Computed values

| formula | space group | case | method | calculated band gap [eV] |
|---|---|---|---|---|
| CaCo2Si2 | - | (100) surface slab, approximately 10 Å thick, with Pd on the outermost Co sites | r2SCAN meta-GGA | 0.00 |
| CoPtNi2Al4 | P4mm | (1 1 0) face, film thickness 10.2 Å | DFT-LDA | 0.00 |
| Sc3Ag3Te2Se4 | C2/m | - | SCAN+rVV10 | 0.66 |
| Li2HPS4 | P1 | - | DFT-LDA | 2.55 |